DFT results

r²SCAN with half a core hole predicts that an O atom (neighbours Ga at 1.90 Å (which has 5 O), In at 2.09 Å (5 O), In at 2.22 Å (6 O)) in amorphous oxide with a metal composition of In:Ga:Zn = 1:3:2 (defect-free, quenched sample 2, 1 eV broadening, energy scale calibrated to ZnO's measured peak) (remark: such values missed their lab check; a learned potential made the glass) has an O K-edge absorption onset at a cross section of 0.25 Mb of 531.39 eV, an O K-edge absorption centroid position in the 528–548 eV window of 538.74 eV, a 1st peak energy in O K-XANES (of 3 peaks) of 533.4 eV, an O K-edge absorption peak energy (2nd of 3 peaks) of 543.2 eV and an oxygen K-edge NEXAFS peak position (3rd peak out of 3) of 545.8 eV. PBEsol on rescaled r²SCAN geometries (VASP) gives antimony on an arsenic site at a coherent twin boundary (CTB) on (111) in gallium arsenide (GaAs) (F-43m, #216) (a rotation twin, charge 0) (remark: not checked against measurements) a ΔE_seg (site adjacent to the fault plane, nearest position, negative = segregation favored) of -0.015 eV. ωB97X-D3(BJ) predicts that gaseous ZnEt(NiPr2)⁺ (doublet, cation of: (diisopropylamido)(ethyl)zinc) has a center–ligand internuclear distance R(Zn–C) of 1.927 Å, a distance between Zn and N of 1.944 Å and an angle subtended at Zn by C and N of 178 deg. rev-vdW-DF2 predicts that SiH₂OCH(CH₂N(CH₃)₂)(CH₃)_ad → dmap_ad + SiH₂_ad at the (100) surface of Ni₂Si (δ phase, Ni-terminated, b < a < c) (dmap: 1-dimethylamino-2-propoxide) (remark: this method missed its lab check; a much lower path may exist) has an Ea from the adsorbed reactant of 1.12 eV.